DFT results

cubic Fe2TiGe (Fm-3m, #225), in the unit cell of HfFe2Ge
functional: LDA
magnetization M: 0.00 Bohr magnetons per atom

orthorhombic TiMoZrHfO8 (P222, #16), -0.8% axial strain in the [010] direction
functional: HSE06
highest spin magnetic moment among all atomic sites: 1.229 μB
energy difference ΔE with respect to the unstrained lattice: 0.695 meV atom⁻¹
uniaxial stress (+ tensile, − compressive): -2.700 GPa

CaSb2RuO6 (R3), -1.5% uniaxial strain along [0001]
functional: HSE06
remark: doubtful
calculated VBM–CBM gap: 1.57 eV

Ag4La3SbO4S4 (I4mm)
functional: r2SCAN
calculated E_g^dir: 2.157 eV

trigonal GaTiMoC (P-3m1, #164)
functional: RPA@r2SCAN
formation enthalpy: -0.50 eV atom⁻¹

cubic Sn8Pt3Pd (Pm-3m, #221)
functional: PBEsol
average volume per atom: 22.5 Å³/atom

trigonal InB7P6As2 (P3m1, #156)
functional: r2SCAN+D3(BJ)
density of states within about 0.4 eV of the Fermi energy: 0.103 states/eV per atom

Au3Cu2 (P-3m1), +1.2% uniaxial strain along [11-20]
functional: HSE06
calculated VBM–CBM gap: 0.00 eV

CaCoSb2 (P4/nmm), at 2 GPa
functional: r2SCAN
remark: doubtful
μ_orb of the most magnetic element: 0.046 μB

TiS2 (P42/nmc)
functional: B3PW91
calculated E_g^dir: 3.005 eV

rhombohedral ordered Sr0.5Ca0.5SO4 (R-3, #148), -0.8% axial strain in the [0001] direction
functional: LAK
hole effective mass m_h* harmonically averaged over directions: 2.928 m_e

rhombohedral SnHfSi4CGe5 (R3, #146)
functional: MACE-MPA-0 (machine-learned potential)
remark: doubtful: it relaxed to a cell whose proportions differ from the given one's by over 8%
lowest ω_opt(Γ) (< 0 if imaginary): 29.86 cm⁻¹